Calculated properties

wurtzite AlN [P63mc], Be–Ge defect pair (Be_Al–Ge_Al), charge +1, spin 1/2, about C1 symmetry, nucleus: Al with 4 N at 1.86 to 1.90 Å, 1.88 Å from the atom with the most spin
functional: HSE06 hybrid DFT
remark: the isotropic part lacks core polarization
²⁷Al isotropic hyperfine coupling constant: -28.6 MHz
²⁷Al anisotropic hyperfine constant b (A∥ = a + 2b): 1.17 MHz